DFT results

| Compound | Space group | System | Method | Computed band-gap energy [eV] | experimental value |
|---|---|---|---|---|---|
| Pb3Mg2Se5 | R-3m | +2% biaxial strain in the (11-20) plane | LDA | 0.29 | - |
| rock salt ScN | - | (110) biaxial strain, ε = +0.75% | HSE12 | 1.20 | unstrained ScN (Fm-3m): band gap 0.9 eV |